According to RPBE//rev-vdW-DF2, CH₂OH on Ru(0001) precovered with C5HF6O2 (hfac) at 1.3 per nm² (1.59 nm² cell, hfac: hexafluoroacetylacetonate) (remark: the same calculation in rev-vdW-DF2 missed its lab check on clean surfaces; the clean surface's cell may differ in width) has a weakening of adsorption relative to the clean surface (positive if weaker) of -0.22 eV.
At the RPBE//rev-vdW-DF2 level, adsorbed MoCl₅ on Mo(321) with preadsorbed Al at 5.4 atoms/nm² (1.11 nm² cell) (remark: the same calculation in rev-vdW-DF2 missed its lab check on clean surfaces; it may split as it lands; an adsorbed state may be short-lived; the clean surface was searched harder than the layer) shows a weakening of adsorption relative to the clean surface (positive if weaker) of 1.88 eV.
At the optB88-vdW//rev-vdW-DF2 level, IrCl3 adsorbed on Ir(111) precovered with 7.8 CO per nm² (1.03 nm² cell) (remark: the same calculation in rev-vdW-DF2 missed its lab check on clean surfaces; the layer rearranges into a higher form than its reference, and a lower one may exist; it may split as it lands) shows a weakening of adsorption relative to the clean surface (positive if weaker) of 1.28 eV.